Calculations on a C atom (bonded to 3 H and In; C-In 2.16 Å) of intact adsorbed InMe3 on a-SiO2 functionalized with OH at 4.1 groups/nm² (coverage 0.69 per nm²) with r²SCAN on r²SCAN+rVV10 geometries (remark: one small patch, and a learned potential made the glass; the surface is metastable, as it has a lower form) yield an initial-state Bader charge of C (no core hole) of -0.40 e, a final-state Bader charge of C, including the core-hole charge of -1.24 e and an increase in the adsorbate's Bader electron population with the core hole (an overestimate of the charge transfer) of 0.07.